DFT results

HfO2:(Sc,H) in the polar Pca2₁ phase, 3.12% cation-site Sc and 1.56% anion-site H, mechanically free, single Hf31ScO63H SQS, monodomain, long axis as 1, polarization as 3, sign of P taken from the fluorite reference
functional: r2SCAN+rVV10
clamped-ion piezoelectric stress constant e33: 0.61 C m⁻²
e33 − e33^(0), with e33^(0) the clamped-ion term: -1.93 C m⁻²
clamped-ion C33: 450 GPa

La-substituted wurtzite GaN (8.33% cation-site substitution), (0001) film, +2% biaxial strain, one Ga44La4N48 SQS, single-domain
functional: r2SCAN+rVV10
clamped-ion piezoelectric stress constant e33: -0.84 C m⁻²
e33 − e33^(0), with e33^(0) the clamped-ion term: 2.00 C m⁻²
clamped-ion C33: 389 GPa